Computed values

Calculations on a neutral Pt-on-La antisite in La2Pt3NiSi4 (P-4m2) (30-atom cell) with HSE yield a DOS within ~0.4 eV of EF of 0.369 states/eV per atom.

Calculations on Zn3SSe2 (Cc) with TASK yield a computed band gap of 3.04 eV.

With r²SCAN, we obtain for a (110)-oriented surface of GaIn₂Te₃ (I4/mmm) (6.1 Å film) an E_vac − EF of 4.49 eV.

Calculations on neutral interstitial H (Hᵢ) in ZnAu (P2₁3) (32-atom cell, Zn-rich) with r2SCAN+D4 yield an E_f of 0.93 eV.

With r2SCAN+SOC, we obtain for MoW₂Nb (Immm) an average volume per atom of 16.3 Å³ per atom.

With r2SCAN+SOC, we obtain for Hf substituting for Zr (next to 4 Au, 4 In and 4 Zr) in Zr3Au2In (P4/mmm) (1 in 12) a DOS within ~0.4 eV of EF of 0.847 states/eV per atom.

With HSE, we obtain for a Co dopant on a Mg site (CoMg) in ilmenite-type MgGeO₃ (R-3) (25% Co) an a-axis length of 4.940 angstrom, a unit-cell parameter c of 13.79 angstrom, a mean distance between the dopant and its 6 nearest neighbours of 2.125 angstrom and a ΔV_atom/V_atom of 0.438 %.

With r²SCAN, we obtain for a (110)-oriented surface of Zn₄YSr₃ (P4/mmm) (5.3 Å film) a surface energy of 0.67 J m⁻².

Calculations on the neutral In vacancy (VIn) (site 2 of 8) in ordered InP₀.₆₂₅As₀.₃₇₅ (P3m1) (48-atom cell) with HSE (remark: doubtful: the moment doesn't fit the electron count, so bands are partly filled on this k-mesh) yield a computed E_LUMO − E_HOMO of 0.000 eV, a net spin magnetic moment per cell of 2 Bohr magnetons and a maximum site-projected spin moment of 0.345 Bohr magnetons.

With r²SCAN, we obtain for CdAg₂GeTe₃S (P1) a ΔHf of -0.26 eV per atom.

Calculations on a Ga dopant on a Be site (GaBe) in Be₂SrK₂F₈ (R-3m) (1 in 8) with HISS (remark: doubtful: differences from other cells or methods may come from unequal k-meshes, smearings or other settings) yield a maximum site-projected spin moment of 0.171 Bohr magnetons.

With TM, we obtain for Ti2WNb2C5 (R3m) a DOS within ~0.4 eV of EF of 0.323 states/eV per atom.

With HSE, we obtain for CrTiMn₂Te₆ (R3) a maximum site-projected spin moment of 4.488 Bohr magnetons.

With vdW-DF2, we obtain for the (101) surface of Sc3Pt2In (P4/mmm) (6.3 Å film) an E_vac − EF of 4.21 eV.

With GGA-PBEsol, we obtain for the (10-10) surface of MgHfSn2 (R-3m) (4.8 Å film) (remark: doubtful) a DOS within ~0.2 eV of EF of 0.534 states/eV per atom.

Calculations on a Li dopant on a Na site (LiNa) in double perovskite RuLa₂NaO₆ (1 in 4) with SCAN+rVV10 (remark: not the ground state) yield a net spin magnetic moment per cell of 12 Bohr magnetons and a maximum site-projected spin moment of 2.008 Bohr magnetons.

Calculations on TiNb₂C₃ (C2/m) with r²SCAN yield a minimum nearest-neighbour distance of 2.194 angstrom.

With HSE, we obtain for a (11-20)-oriented surface of HgAs₂ (P-3m1) (9.2 Å film) a computed band gap of 0.98 eV.

With r2SCAN+rVV10, we obtain for the neutral Se vacancy (VSe) (next to 2 Cr, 1 Cu and 1 Sb) in Cr₃Cu₂SbSe₈ (R-3m) (28-atom cell) a DOS within ~0.4 eV of EF of 0.264 states/eV per atom, a spin polarisation near the Fermi level of 30.12 %, a net spin magnetic moment per cell of 17.08 Bohr magnetons and a maximum site-projected spin moment of 3.109 Bohr magnetons.

With r²SCAN, we obtain for a Sb dopant on a Ge site (SbGe) in Sc₄GeTe₃ (Cmmm) (1 in 4) a DOS within ~0.4 eV of EF of 0.530 states/eV per atom.

With HSE, we obtain for a Ti dopant on an Y site (TiY) in Zn₂Ni₄Y₂La (C2/m) (1 in 8) a DOS within ~0.4 eV of EF of 0.513 states/eV per atom.

With HSE, we obtain for Co substituting for Ir in IrO2 (P42/mnm) (25% Co) a DOS within ~0.4 eV of EF of 0.316 states/eV per atom.

Calculations on a Co dopant on an Ag site (CoAg) in chalcopyrite InAgTe₂ (1 in 8) with N12 yield a net spin magnetic moment per cell of 2.072 Bohr magnetons and a maximum site-projected spin moment of 1.581 Bohr magnetons.

Calculations on a Te dopant on a Sb site (TeSb) in Ga₄N₂AsSb (P-4m2) (1 in 4) with GGA-PBEsol (remark: doubtful) yield a DOS within ~0.4 eV of EF of 0.202 states/eV per atom.